Calculated properties

r2SCANh gives La substituting for Zr in Sr2ZrPbO6 (P21/c) (1 in 4) a calculated largest energy gap near the Fermi level of 3.097 eV, a calculated HOMO-LUMO energy gap ΔEHL of 0.000 eV, a net spin magnetic moment per cell of 1 Bohr magnetons and a highest spin moment of any atom of 0.145 Bohr magnetons.
PBEsol0 predicts that Ti_Ga (site 1 of 2) in hexagonal Ga2S3 (1 in every 12 substituted) has a calculated largest energy gap near the Fermi level of 2.971 eV, a calculated HOMO-LUMO energy gap ΔEHL of 2.971 eV, a net spin magnetic moment per cell of 1 Bohr magnetons and a highest spin moment of any atom of 0.827 Bohr magnetons. Measurements on undoped Ga2S3 (α) find an optical gap of 3.42 eV (77 K).
DD-RSH-CAM predicts that tetragonal TiPbO3 has a calculated largest energy gap near the Fermi level of 3.637 eV and a calculated HOMO-LUMO energy gap ΔEHL of 3.637 eV.
DFT-HSE06 predicts that α-GaAgO2 (R-3m, #166) has a calculated largest energy gap near the Fermi level of 2.019 eV and a calculated HOMO-LUMO energy gap ΔEHL of 2.019 eV. Experimentally, it has a band gap of 2.4 eV (α).